Crystal; Symmetry; Case; Functional; Remark; Result
Bi2O2Te; I4/mmm; -; PBE; -; volume 20.8 A^3/atom
Zn4Se2STe; Pm; +0.75% biaxial strain in the (010) plane; PBEsol; -; "directionally averaged hole effective mass (harmonic mean) 0.227 m_e; energy relative to the unstrained structure 0.741 meV per atom; mean in-plane normal stress in the tension-positive convention 0.894 GPa"
MoRu2Co3; P3m1; -; PBEsol; -; volume 12.2 A^3/atom
LaAgAl3; I4mm; -; RPBE; doubtful: it includes the strain energy of another functional's geometry; E_f -0.44 eV atom⁻¹